Computed values

We ran r²SCAN on monoclinic BaIrO6Sr2 [C2/m] (remark: doubtful: two programs disagree under PBEsol) and found that its ΔE_mix vs. C2/m Ba3IrO6 and C2/m Sr3IrO6 is 62.04 meV/atom.